| Formula | Symmetry | Case | Theory | Remark | Result |
|---|---|---|---|---|---|
| Ag4Ru5 | I4/mmm | - | DFT-r2SCAN | - | lattice constant a 2.735 Å; lattice constant c 36.48 Å; density 11.40 g/cm³; mean distance to the nearest neighbour 2.670 Å |
| MoLiRbO4 | P31c, no. 159 | (0001) biaxial strain, ε = -0.5% | DFT-HSE06 | - | lattice constant a 5.552 Å; lattice constant c 9.609 Å; density 3.268 g/cm³; mean distance to the nearest neighbour 1.950 Å; shortest distance from Li to its first shell of neighbours 1.932 Å; longest distance from Li to its first shell of neighbours 1.942 Å |
| InKBr3 | R3, no. 146 | with the lattice vectors of KInCl3 | DFT (LDA) | - | hole mass (harmonic mean over directions) 0.793 m_e |
| In5PtHf | P4/mmm, no. 123 | - | DFT-PBEsol | - | elastic constant C33 131.3 GPa; elastic constant C44 21.88 GPa; Poisson's ratio (Hill average) 0.374; longitudinal speed of sound in a polycrystal 3.472 km/s; transverse speed of sound in a polycrystal 1.557 km/s; elastic Debye temperature 187.5 K |
| AgPbSBr | P4/nmm | - | r2SCAN+rVV10 | - | density of states within about 0.2 eV of the Fermi level 0.143 states/eV per atom |
| BiAu3Na2RbP | R3m, no. 160 | - | DFT (LDA) | - | volume 24 Å³/atom |
| ordered Zr0.75Ti0.25S2 | Cmmm, no. 65 | - | r2SCAN+rVV10 | - | computed band gap 0.5 eV |
| C6H4Br2O2S | Pc, no. 7 | - | HSE06+D3 | - | density 2.324 g/cm³; mean distance to the nearest neighbour 1.339 Å; lattice constant a 4.086 Å; lattice constant b 11.30 Å; lattice constant c 9.914 Å; β of the conventional cell 110.6 ° |
| ordered Ta3W0.5Mo0.5 | Cmmm, no. 65 | - | DFT-PBEsol | - | volume 17 Å³/atom |
| SrAs4O6Br2 | I4/mmm, no. 139 | - | rVV10 | - | lowest optical phonon at the zone centre (negative if imaginary) -211.3 cm⁻¹ |
| GaAg3 | Pm-3m, no. 221 | - | PET-OMAD-S (machine-learned potential) | - | longitudinal speed of sound in a polycrystal 3.591 km/s; transverse speed of sound in a polycrystal 1.487 km/s; elastic Debye temperature 197.4 K |
| C6H18N8O6S2 | P-1, no. 2 | (001) biaxial strain, ε = -1.2% | r2SCAN+D3(BJ) | doubtful: the cell isn't fully relaxed | computed band gap 3.3 eV |
| ordered Ba0.5Sr0.5AlF5 | C2, no. 5 | with the lattice vectors of BaSrGa2F10 | DFT-r2SCAN | - | electron effective mass 0.55 m_e |
| ZnMo | I4/mmm, no. 139 | - | DFT-HSE06 | - | computed band gap 0.0 eV |
| SrLa2Te2F4 | I4/mmm | +2% uniaxial strain along [001] | DFT-HSE06 | - | computed band gap 1.4 eV |
| Bi2AuAgSr2 | P-4m2, no. 115 | uniaxially strained by +1% along [100] | DFT-HSE06 | - | volume 31 Å³/atom |
| BiSeCl | P2_1/m, no. 11 | - | HSE06+D3 | - | computed band gap 1.8 eV |
| Ga4InP2N2Sb | Cm, no. 8 | pressure: 7.5 GPa | BLYP | - | volume 19 Å³/atom |
| Pt5Mn | Cmmm, no. 65 | - | MACE-MPA-0 (machine-learned potential) | - | formation energy -0.3 eV/atom |
| Sn3Br4I2 | P-3m1, no. 164 | (0001) biaxial strain, ε = -2% | ωB97X | - | computed smallest direct gap 6.450 eV |
| Sn2ZrSeTe5 | P3m1 | - | MACE-MPA-0 (machine-learned potential) | doubtful: it includes the strain energy of another functional's geometry | formation energy -0.4 eV/atom |
| CrBaPO6 | P312, no. 149 | - | vdW-DF-cx | - | volume 13 Å³/atom |
| ordered Fe2CoSi0.5Ge0.5 | P-4m2, no. 115 | - | PBEsol+DMFT | - | largest lasting moment of a d shell in the paramagnet 2.480 μB; largest instantaneous moment of a d shell 2.699 μB |
| LaHg5Sr4 | P4/mmm, no. 123 | - | DFT-HSE06 | - | volume 32 Å³/atom |